an unsupported w-GaN(0001) film (P6_3mc, 7 cation layers) (2×2 cell, with 3 × (OH⁻ added on the positive face and H⁺ added on the negative face), doped with 1 In for Ga per 35 Å² cell, dopants in the outermost cation layer at the polarization's positive face) was studied in r²SCAN+rVV10 (remark: not checked against measurements), where its avg. effective CN of In equals 5.4, its average bond length around indium equals 2.218 Å, its mean In Bader charge equals 1.80 e and its mean Δ(bond vector) far from dopants equals 0.00 Å.